DFT results

La2PtPdP2 (lanthanum platinum palladium phosphide) [P-6m2], sulfur substitutional on phosphorus (S_{P}) (next to 3 Pd), 1-in-8 replacement; r²SCAN+SOC (remark: doubtful: it includes the strain energy of another functional's geometry); energy of substitution: -0.33 eV